According to derived from perturbation theory for the dielectric response (r2SCAN), TaO2I (space group Imm2) has a maximum principal refractive index n_max of 2.61 and a largest principal Born effective charge of Ta of 9.97 e.

According to derived from perturbation theory for the dielectric response (r2SCAN), Rb2ZrBr2Cl4 (space group I4/m) has a maximum principal refractive index n_max of 1.78 and a largest principal Born effective charge of Zr of 4.55 e.

At the derived from perturbation theory for the dielectric response (r2SCAN) level, PdPtP4 (space group P21/c) shows a maximum principal refractive index n_max of 4.98 and a ⟨Z*⟩(Pd) of -1.31 e.

According to derived from perturbation theory for the dielectric response (r2SCAN), Pb3Sb2Te2S4 (space group R-3m) has a maximum principal refractive index n_max of 4.39 and a ⟨Z*⟩(Pb) of 4.62 e.

According to derived from perturbation theory for the dielectric response (r2SCAN), TlBaSe2 (space group I-42m) has a maximum principal refractive index n_max of 2.98 and a ⟨Z*⟩(Tl) of 2.62 e.

At the derived from perturbation theory for the dielectric response (r2SCAN) level, PdAsP (space group Cc) shows a maximum principal refractive index n_max of 4.67 and a ⟨Z*⟩(Pd) of -1.60 e.

At the derived from perturbation theory for the dielectric response (r2SCAN) level, Li2NbOCl4 (space group C2/m) shows a maximum principal refractive index n_max of 2.13 and a largest principal Born effective charge of Nb of 10.14 e.

At the derived from perturbation theory for the dielectric response (r2SCAN) level, Rb2ZrS4 (space group Pbca) shows a maximum principal refractive index n_max of 2.27 and a largest principal Born effective charge of Zr of 6.10 e.

According to derived from perturbation theory for the dielectric response (r2SCAN), RbAgSb2Te4 (space group R-3m) has a maximum principal refractive index n_max of 4.78 and a ⟨Z*⟩(Sb) of 5.72 e.

At the derived from perturbation theory for the dielectric response (r2SCAN) level, UV2O8 (uranyl metavanadate) (space group C2/m) shows a maximum principal refractive index n_max of 2.72 and a largest principal Born effective charge of V of 7.85 e.

According to derived from perturbation theory for the dielectric response (r2SCAN), K2Ni3Te4 (space group Fmmm) has a maximum principal refractive index n_max of 3.31 and a ⟨Z*⟩(Ni) of -0.22 e.

According to derived from perturbation theory for the dielectric response (r2SCAN), alpha-tin monosulfide has a maximum principal refractive index n_max of 3.66 and a ⟨Z*⟩(Sn) of 3.48 e.

At the derived from perturbation theory for the dielectric response (r2SCAN) level, LiBiSe2 (space group R-3m) shows a maximum principal refractive index n_max of 3.46 and a ⟨Z*⟩(Bi) of 4.84 e.

At the derived from perturbation theory for the dielectric response (r2SCAN) level, ScTeCl (space group Cccm) shows a maximum principal refractive index n_max of 2.95 and a largest principal Born effective charge of Sc of 5.20 e.

At the derived from perturbation theory for the dielectric response (r2SCAN) level, Pb2SiSe4 (space group Pnma) shows a maximum principal refractive index n_max of 3.15 and a ⟨Z*⟩(Pb) of 3.91 e.

According to derived from perturbation theory for the dielectric response (r2SCAN), NH4CdCl3-type strontium hafnium selenide has a maximum principal refractive index n_max of 2.98 and a largest principal Born effective charge of Hf of 7.04 e.